Calculated properties

- vaesite (nickel disulfide): DFT-PBE density of states within about 0.4 eV of the Fermi level 0.721 states/eV per atom
- KCoMnAs2 (I-4m2), neutral Co vacancy, 25-atom cell: DFT-PBEsol (remark: doubtful) mean outward shift of the defect site's first shell of neighbours -0.058 Å, largest shift of a host atom 0.082 Å
- tantalum(IV) sulfide (TaS2) (R-3m), 2D sheet, 2 layers: WC density of states within about 0.2 eV of the Fermi level 0.486 states/eV per atom
- In2AlAs3 (P3m1), (11-20) surface, 8.5 Å film: revPBE electron affinity 3.9 eV